[RPBE] TaC (P63/mmc): electronic DOS in a window of about ±0.2 eV centered on the Fermi energy = 0.432 states/eV per atom, mean Fermi velocity ⟨vF⟩ = 6.372 10⁵ m/s
[PBE+D3(BJ)] HgCaMg2O4 (R3m), at 5 GPa: dilatation ΔV/V = -3.424 %
[PET-OMat-S (machine-learned potential)] SnSi5 (C2/m): volume per atom = 23 Å³/atom
[HSE06@PBE] LiCsClBr (R3m), at 1 GPa: theoretical electronic band gap = 5.4 eV
[GGA-PBE] PdPtSbBi (P3m1) (remark: without LO-TO splitting): top zone-centre optical mode = 174 1/cm
[GGA-PBE] GaBiO3 (R-3c), on the lattice of InGaO3: average nearest-neighbor distance ⟨dNN⟩ = 2.025 Å, average of the 3 shortest interatomic distances from the Bi site = 2.311 Å
[HSE06@PBE] smithsonite (ZnCO3) (R-3c), at 5 GPa: theoretical lowest direct band-gap energy E_dir = 6.963 eV
[LDA] MoO3-II (P21/m): minimum optical phonon frequency ω_min at the Γ point (imaginary modes negative) = 99.17 1/cm